First-principles data

Q: What does GGA-PBEsol give for a (11-20)-oriented surface of ordered ScTe₀.₅Se₀.₅ [P6₃/mmc] (d_slab = 9.7 Å)?
A: The specific surface energy is 0.98 J/m2.

Q: What does GGA-PBEsol give for a neutral vacant Ge site (Va_Ge) (next to 7 Ge, 2 Si, 2 Ti and 3 W) in TiWSiGe₃ [C2] (supercell size: 36 atoms)?
A: The electronic density of states near the Fermi level (within about 0.4 eV) is 0.405 states/eV per atom.

Task: estimate the HSE result for a (010)-oriented surface of ordered RbAuSe₀.₅Te₀.₅ [Amm2] (d_slab = 10.5 Å) (remark: doubtful: the cells may differ in a second way, such as a distortion that only some of them made, so their differences needn't come from the stated change).
Answer: specific surface energy 0.13 J/m2

Q: What does optPBE-vdW give for a (11-20)-oriented surface of Pb₃Mg₂S₄Se [R-3m] (d_slab = 6.0 Å)?
A: The CBM depth below vacuum is 4.48 eV.

Task: estimate the mTASK result for a (100)-oriented surface of dittmarite-type KH₂MnPO₅ (d_slab = 11.3 Å) (remark: not the ground state).
Answer: highest spin moment of any atom 4.694 Bohr magnetons

Q: What does HSE give for an In-for-Mg substitution (In_Mg) in Ni₃Mg₂As [P6₃/mmc] (sublattice concentration 1/12)?
A: The electronic density of states near the Fermi level (within about 0.4 eV) is 0.365 states/eV per atom.

Task: estimate the r²SCAN+SOC result for an Al-for-Pb substitution (Al_Pb) in NbTiPb₂O₆ [Fm-3m] (sublattice concentration 1/8).
Answer: substitution energy E_sub 0.74 eV

Task: estimate the HISS result for Ti₂Ge [P4/nmm].
Answer: electronic density of states near the Fermi level (within about 0.4 eV) 0.605 states/eV per atom

Q: What does HISS give for neutral As on the Ga site (As_Ga) in ordered Ga₀.₅Al₀.₅As [Cm] (supercell size: 40 atoms)?
A: The electronic density of states near the Fermi level (within about 0.4 eV) is 0.265 states/eV per atom.

Task: estimate the r²SCAN+SOC result for a neutral Hf vacancy in HfTa2Si2 [P4/mbm] (30-atom cell, from the pure elements).
Answer: defect formation enthalpy ΔHf 3.64 eV

Task: estimate the GGA-PBEsol result for the neutral Cu interstitial (Cuᵢ) in VBaKF₆ [P3m1] (27-site supercell, all Δμ = 0 relative to the elemental phases).
Answer: defect formation enthalpy ΔHf 3.47 eV

Task: estimate the optB88-vdW result for the neutral H interstitial (Hᵢ) in W₇V [P4/mmm] (in the vanadium-rich limit, using a cell of 32 atoms) (remark: doubtful: it includes the strain energy of another functional's geometry).
Answer: defect formation enthalpy ΔHf 0.57 eV

Q: What does PET-OMat-S (machine-learned potential) give for ordered Hf₀.₅Zr₀.₅Sb₀.₅As₀.₅ [P-6m2]?
A: The formation enthalpy is -0.87 eV/atom.

Q: What does r²SCAN+SOC give for a neutral vacant Mo site (Va_Mo) (next to 6 Mo and 2 V) in Mo₈V [I4/mmm] (in the molybdenum-rich limit, using a cell of 27 atoms) (remark: doubtful: it includes the strain energy of another functional's geometry)?
A: The defect formation enthalpy ΔHf is 3.68 eV.

Q: What does HISS give for a (101)-oriented surface of Fe₂RuZr₃ [P4/mmm] (d_slab = 9.0 Å)?
A: The calculated Eg is 0.00 eV.

Task: estimate the vdW-DF-cx result for a B-for-Sn substitution (B_Sn) in cubic barium tin oxide [Pm-3m] (sublattice concentration 1/8) (remark: doubtful: it includes the strain energy of another functional's geometry).
Answer: substitution energy E_sub 1.40 eV